Computed values

Task: estimate the AM05 result for Ni3Ag6InSb (space group Cm, monoclinic) (remark: doubtful: it includes the strain energy of another functional's geometry).
Answer: mixing energy relative to Ni3Ag6In2 and Ni3Ag6Sb2 in the C2/m structure -1.256 meV atom⁻¹